DFT (PBE) run on Pb₂Bi₂Te₅ (Cm) finished: atomic volume = 37 Å³/atom
r2SCAN meta-GGA run on RbIn2FeF10 (Pmma) finished: max. atomic spin moment ms = 4.290 μB